Crystal  System  Functional  Core-level Cu 2p3/2 binding energy (from the Fermi level, calibrated to one measured line) [eV]  Core-level Cu 2p3/2 binding-energy shift (relative to the substrate's own line) [eV]  Initial-state part of the Cu 2p3/2 shift (relative to the substrate's own line) [eV]  Final-state (screening) part of the Cu 2p3/2 shift (relative to the substrate's own line) [eV]
pristine Cu(100)  surface Cu atom (bonded to 8 Cu, and to N of the adsorbate; 0.1 Å above the adsorbate-free surface's top heavy atom) beside intact adsorbed NH3, coverage 0.99 per nm²  r2SCAN ΔSCF on r2SCAN+rVV10 geometries  932.42  -0.39  -0.46  0.07